DFT results

crystal, case, theory, remark, Bader effective charge of nitrogen in the ground state [e], Bader charge of N with the core hole (hole charge included) [e]
bare (0001) β-Si3N4, "surface N atom (bonded to 2 Si, and to O of the adsorbate; 0.3 Å below the adsorbate-free surface's top heavy atom) beside intact adsorbed O2, coverage 0.67 per nm²", r²SCAN on r²SCAN+rVV10 geometries, "the surface is metastable, as it has a lower form; at best metastable, as a reacted form is lower", -1.30, -1.08